Calculated properties

Calculations on a neutral Mo antisite on the Zr site (site 2 of 2) in Zr3TiMo2N6 in P-1, triclinic (periodic cell with 36 atoms) with HSE06 yield a density of states within about 0.4 eV of the Fermi energy of 0.261 states/eV per atom.
With r2SCAN+rVV10, we obtain for Al-site Ti in Ga3AlP3Sb in Amm2, orthorhombic (1 out of 4) a substitution energy of 0.8 eV.
With SCAN+rVV10, we obtain for HoMn2Si2 in I4/mmm a density of states within about 0.2 eV of the Fermi energy of 0.580 states/eV per atom, a spin polarisation near the Fermi level of -37.45 % and a max. atomic spin moment ms of 3.904 μ_B.
With r²SCAN, we obtain for the (001) facet of FeSi2 in P4/mmm, tetragonal (d_slab = 20.4 Å) a density of states within about 0.2 eV of the Fermi energy of 0.379 states/eV per atom.